Calculated properties

Task: estimate the result of a mean-field microkinetic model on rev-vdW-DF2 (worse than guessing on published processes) for thermal ALD of MoSi2 on Si-terminated hexagonal MoSi2(10-11) from MoH2Cp2, then Si2Cl6, then H2 (doses: 10 Pa for 2 s then 100 Pa for 10 s then 100 Pa for 10 s, with 5 s purges) (remark: this model missed its lab check; growth from the precursor alone may be false; the model has no sink for the precursor's carbon, so any that stays limits growth; self-limited growth, off the film's composition, with solid C favoured).
Answer: net Mo growth per cycle (400 °C) 0.24 atoms/nm² and net Si growth per cycle (400 °C) 0.31 atoms/nm²

Task: estimate the result of a mean-field microkinetic model on RPBE//rev-vdW-DF2 (worse than guessing on published processes) for thermal ALD of Mo on Mo(110) from Mo(C6H6)2, then O2, then H2 (doses: 10 Pa for 2 s then 100 Pa for 10 s then 100 Pa for 10 s, with 5 s purges) (remark: this model missed its lab check; the model has no sink for the precursor's carbon, so any that stays limits growth; saturation is unsure, as dense layers rebuild the surface; no growth of Mo, with solid Mo4O11 favoured; that may be false, as this functional puts deposition too far uphill; the lack of growth may be false, as a ligand can't leave in the model).
Answer: net Mo growth per cycle (100 °C) 0.00 atoms/nm²